Compound & Space group & Method & Result \\
\hline
TaS2Br2 & P-1 & r²SCAN+rVV10 & electron mass within layers 1.1 m_e; electron density of states mass 3.1 m_e; effective density of conduction states at 300 K 1.4e+20 per cm³; distance to the next conduction band 0.60 eV; hole mass 2.6 m_e; hole mass within layers 4.8 m_e \\
C$_{24}$H$_{16}$Cu$_2$FeI$_4$N$_8$ & P$\bar{1}$ & r²SCAN+rVV10 & electron mass within layers 3.0 m_e; electron density of states mass 4.4 m_e; effective density of conduction states at 300 K 2.3e+20 per cm³; distance to the next conduction band 0.11 eV; hole density of states mass 16 m_e; effective density of valence states at 300 K 1.7e+21 per cm³ \\
InSnF$_3$ & P2$_1$/m & r²SCAN+rVV10 & electron mass within layers 1.4 m_e; electron density of states mass 1.6 m_e; effective density of conduction states at 300 K 4.9e+19 per cm³; distance to the next conduction band 0.94 eV; hole mass 0.57 m_e; hole mass within layers 0.49 m_e \\
diniobium pentoxide & P2$_1$/m & r²SCAN+rVV10 & electron mass within layers 0.79 m_e; electron density of states mass 2.7 m_e; effective density of conduction states at 300 K 1.1e+20 per cm³; distance to the next conduction band 0.00 eV; hole mass 3.5 m_e; hole mass within layers 3.2 m_e \\